We ran MS-PBEl on Co2Rh5Pt (I4/mmm) and found that its magnetic moment per atom is 0.75 μB per atom.
When Co5Si6 (Immm) is calculated with TM, the magnetic moment per atom is 0.27 μB per atom.